{"compound": "MnPbTeO6", "space_group": "P312", "system": "(11-20) surface, 5.1 Å film", "method": "HSE06", "remark": "not the ground state", "ionization energy [eV]": 7.57}
{"compound": "SeTeTlY(11-20)", "space_group": "P-6m2", "system": "slab thickness = 10.5 Å", "method": "HSEsol", "calculated lowest direct bandgap [eV]": 1.998}
{"compound": "SSb4Se7Si", "space_group": "R3m", "method": "MACE-MPA-0 (machine-learned potential)", "E_f [eV per atom]": -0.28}
{"compound": "AgCrS4Ti", "space_group": "P2/m", "method": "r2SCAN", "maximum local spin moment [μ_B]": 2.814}
{"compound": "niobium monosulfide (NbS)", "space_group": "P3m1", "system": "manganese dopant on a niobium site, 1-in-18 replacement", "method": "r2SCAN", "lattice parameter a [Å]": 3.301, "c [Å]": 3.315, "⟨d_NN⟩ (dopant site, 6-fold coordination) [Å]": 2.523, "atomic volume change ΔΩ/Ω_0 [%]": 0.121}
{"compound": "AuLaNiSn2", "space_group": "Cmme", "method": "r2SCAN", "lattice parameter a [Å]": 6.471, "lattice parameter b [Å]": 6.488, "c [Å]": 10.46}
{"compound": "Au2GaTe3(010)", "space_group": "Cc", "system": "slab thickness = 19.7 Å", "method": "HSE06", "calculated band gap [eV]": 0.00}
{"compound": "ordered AgSn0.5Ge0.5Br3", "space_group": "R3", "system": "iodine dopant on a bromine site (site 1 of 2), 1-in-18 replacement", "method": "PBEsol", "ΔE_sub [eV]": 0.25}
{"compound": "ordered GaSe0.25S0.75", "space_group": "C2/m", "system": "lead dopant on a gallium site (site 4 of 4), 1-in-24 replacement", "method": "HLE16", "remark": "doubtful", "calculated max. energy gap near E_F [eV]": 0.734}
{"compound": "europium(II) hydride (EuH2)", "space_group": "Pnma", "system": "(010) surface plane, slab thickness = 7.3 Å", "method": "HSE06", "ionization energy [eV]": 2.56}
{"compound": "AsScSeY", "space_group": "R3m", "system": "neutral arsenic vacancy, 28-site supercell, all Δμ = 0 relative to the elemental phases", "method": "HSE06", "remark": "doubtful: it includes the strain energy of another functional's geometry", "E_form [eV]": 4.10}
{"compound": "BaBr2O6(110)", "space_group": "C2/c", "system": "slab thickness = 12.3 Å", "method": "r2SCAN+rVV10", "ionization energy [eV]": 6.78}